Q: What does DFT (PBEsol) give for Ge1 Sn1 (space group R3m) ((0001) plane strained biaxially by -0.8%)?
A: The density of electronic states g(E) within roughly 0.2 eV on either side of the Fermi level is 0.116 states/eV per atom, the strain energy is 1.364 meV/atom and the avg. in-plane stress (+ = tension) is -0.839 GPa.

Task: estimate the DFT-LDA result for CaCu5-type lanthanum pentanickel (space group P6/mmm) ((0001) plane strained biaxially by +1%).
Answer: density of electronic states g(E) within roughly 0.2 eV on either side of the Fermi level 1.039 states/eV per atom, spin polarization near EF -20.50 %, largest single-site spin moment (m_max) 0.267 μ_B, strain energy 2.531 meV/atom and avg. in-plane stress (+ = tension) 2.713 GPa

Q: What does SCAN give for beta-pyrochlore RbOs2O6?
A: The density of electronic states g(E) within roughly 0.4 eV on either side of the Fermi level is 0.562 states/eV per atom.

Task: estimate the DFT (PBEsol) result for VWN2 (space group Amm2).
Answer: longest N–neighbour distance in the first coordination sphere 2.143 angstrom